Calculated properties

With r2SCAN, we obtain for La2YSc in C2/m an elastic shear modulus of 21.1 GPa, a Young's modulus of elasticity of 52.2 GPa, a Poisson ratio of 0.24, a density of 5.28 g/cm³, a B of 32.9 GPa and a universal anisotropy of 1.9. With r2SCAN, we obtain for Nb5AlSn2 in I4/mcm an imaginary part of the dielectric constant due to interband transitions at 0.5 eV of 69, an imaginary part of the dielectric constant due to interband transitions at 0.75 eV of 50, an imaginary part of the dielectric constant due to interband transitions at 1 eV of 39, an imaginary part of the dielectric constant due to interband transitions at 1.25 eV of 31, an imaginary part of the dielectric constant due to interband transitions at 1.5 eV of 28 and an imaginary part of the dielectric constant due to interband transitions at 2 eV of 22.